formula  functional  remark  minimum energy thermochemically required for the reaction at 0 K [eV]
gas-phase dissociative ionization e⁻ + SiCpF3 → SiF3 + Cp⁺ + 2 e⁻  B2GP-PLYP-D3(BJ)//ωB97X-D3(BJ)  not checked against measurements  11.67
formation of the SnF(OH)⁺/F⁻ ion pair in electron collisions with free SnF2(OH) molecules  ωB97M-V//ωB97X-D3(BJ)  not checked against measurements  9.58
gas-phase dissociative ionization e⁻ + ZrCl(OMe)2 → Zr(OMe)2 + Cl⁺ + 2 e⁻  CCSD(T)//ωB97X-D3(BJ)  not checked against measurements; a ground state's spin is unsure  18.32
the gas-phase ion-pair formation e⁻ + WCl4(OH) → WCl3(OH)⁺ + Cl⁻ + e⁻  B2GP-PLYP-D3(BJ)//ωB97X-D3(BJ)  not checked against measurements  7.31